Simulation summary

compound & theory & remark & reaction energy E_rxn, non-interacting separate adsorbates [eV] \\
\hline
surface reaction SiH₃SiH₂(a) → SiH₃(a) + SiH₂(a) on Si-terminated MnP-structured RhSi(011) (axes b < a < c) & RPBE//rev-vdW-DF2 & not checked against measurements; an adsorbate has partly split & -0.39 \\